Task: estimate the HSE06 result for the (110) surface of PdHg [P213] (11.0 Å film).
Answer: electron work function 4.4 eV

Q: What does HSE06 give for the (110) surface plane of Ni5In3Sn2 [Cmcm] (7.9 Å thick film)?
A: The electron work function is 4.3 eV.

Q: What does PBEsol give for the (010) surface plane of ZrTaW2C4 [P21/m] (7.8 Å thick film)?
A: The electron work function is 4.1 eV.

Q: What does r2SCAN give for the (110) surface plane of NiSe [P42/mnm] (9.1 Å thick film)?
A: The electron work function is 4.8 eV.

Q: What does r2SCAN give for a (10-10)-oriented film of Nb2Co3Sn (thickness ≈ 9 Å, indices referred to the ordered cell)?
A: The electron work function is 4.2 eV.

Q: What does HSE12s give for a (110)-oriented film of Fe2CuAl3 (~8 Å thick, outermost Cu replaced by Ag) (remark: doubtful)?
A: The electron work function is 4.5 eV.

Q: What does r2SCAN+rVV10 give for the (0001) surface of Ta2MoCo9 [P-3m1] (12.4 Å film)?
A: The electron work function is 5.2 eV.

Q: What does r2SCAN+rVV10 give for the (110) surface plane of V3Ir [Fm-3m] (4.2 Å thick film)?
A: The electron work function is 4.7 eV.